* ordered Sn0.25Si0.75 in R3m, +1.5% strain applied along the [11-20] axis: PET-OMAD-S (machine-learned potential) (remark: without LO-TO splitting) highest Γ-point phonon frequency 451 cm⁻¹